Calculated properties

| Formula | Space group | Functional | Remark | Energy relative to the Pnma phase [meV atom⁻¹] |
|---|---|---|---|---|
| PtPdSi | F-43m | LAK | doubtful: it includes the strain energy of another functional's geometry | 39.86 |
| oxygen difluoride (OF2) | P42/mnm, No. 136 | vdW-DF-cx | - | 482.7 |
| carbon diselenide (CSe2) | P42/mnm, No. 136 | B3LYP | doubtful: it includes the strain energy of another functional's geometry | 2.93 |
| mercury(II) chloride (HgCl2) | Fm-3m, No. 225 | r2SCAN+D4 | doubtful: it includes the strain energy of another functional's geometry | 226.1 |